DFT results

[r2SCAN with HSE06's shift] amorphous Ta75Zr25 oxide (remark: a learned potential made the glass): calculated Tauc gap = 4.649 eV, refractive index at 633 nm = 2.132
[r2SCAN+rVV10] amorphous Al2O3–HfO2 (47.1 mol% Al2O3, 52.9 mol% HfO2) (remark: a learned potential made the glass; this method failed its lab check; its conductivities tend to be low): Allen-Feldman thermal conductivity (100 K) = 0.373 W/(m K), Allen-Feldman thermal conductivity (150 K) = 0.575 W/(m K), Allen-Feldman thermal conductivity (200 K) = 0.740 W/(m K), Allen-Feldman thermal conductivity (250 K) = 0.866 W/(m K), Allen-Feldman thermal conductivity (400 K) = 1.08 W/(m K), Allen-Feldman thermal conductivity (500 K) = 1.16 W/(m K)